Calculated properties

When SnVNb2O8 (Imm2, no. 44) is calculated with r2SCAN meta-GGA (remark: doubtful: the cell and its end members may not have kept one structure), the enthalpy of mixing ΔH_mix from the Immm end members VSn3O8 and Nb3VO8 is 0.696 meV/atom.